First-principles data

elementary step HCOOH* → COOH* + H* on the Ir(111) surface precovered by 2.5 Me-amd nm⁻², 1.61 nm² cell, Me-amd: N,N'-dimethylacetamidinate | optB88-vdW//rev-vdW-DF2 (remark: the same calculation in rev-vdW-DF2 missed its lab check on clean surfaces' barriers; it binds differently on the clean surface; the clean surface's cell may differ in width) | change in apparent activation energy relative to the clean surface, both measured from the gas phase: -0.14 eV